{"compound": "RbAgO(110) on top of germanium selenide (100)", "method": "r2SCAN+rVV10 with HSE06 band edges", "valence-band offset (RbAgO minus GeSe) [eV]": -0.402, "conduction-band offset (RbAgO minus GeSe) [eV]": 1.15}
{"compound": "magnesium oxide (100) on top of ruthenium ditelluride (100)", "method": "r2SCAN+rVV10 with HSE06 band edges", "valence-band offset (MgO minus RuTe2) [eV]": -0.735, "conduction-band offset (MgO minus RuTe2) [eV]": 5.26}
{"compound": "germanium(110) on top of silicon(110), lattice match 3", "expt.": "the interface of Ge with Si: conduction band offset = 0.16 eV (Si's edge is the higher, average over several interfaces, amorphous or crystalline overlayers, photoemission); the interface of Si with Ge: valence band offset = 0.74 eV (in size, Ge grown on Si, not strain-free)", "method": "r2SCAN+rVV10 with HSE06 band edges", "valence-band offset (Ge minus Si) [eV]": 0.919, "conduction-band offset (Ge minus Si) [eV]": 0.475}
{"compound": "cobalt aluminate (110) on top of indium phosphide (110)", "method": "r2SCAN+rVV10 with HSE06 band edges", "valence-band offset (CoAl2O4 minus InP) [eV]": -1.61, "conduction-band offset (CoAl2O4 minus InP) [eV]": 2.09}